Bi₂(SeO₃)₂(SeO₄) (space group C2/c) by r2SCAN shifted to the HSE06 gap with spin–orbit coupling => n∞ 2.03, optical permittivity ε_opt 4.11, index of refraction at 589 nm 2.08, long-wavelength birefringence 0.125, double refraction for 589 nm light 0.135, Abbe value 26
ordered TiGe₁.₅Si₀.₅ (space group Pmma) by r²SCAN => unscreened free-carrier plasma energy ħω_p 2.97 eV, lowest principal unscreened plasma frequency 1.89 eV, first (lowest) plasmon energy 18.50 eV, percentage of solar radiation absorbed by an opaque slab 46 %, daylight transmission at 10 nm thickness 17 %, bandwidth of hyperbolic dispersion 0.00 eV
W₂MnB₂ (space group Immm) by r²SCAN => μ0M 0.45 T, spin polarization of the density of states at the Fermi level -3 %
Y₃CuSn₃ (space group C2/m) by r²SCAN => Y-4d N(EF) per eV per Y atom 0.70, Cu-3d N(EF) per eV per Cu atom 0.083, Sn-5s N(EF) per eV per Sn atom 0.014, Sn-5p N(EF) per eV per Sn atom 0.21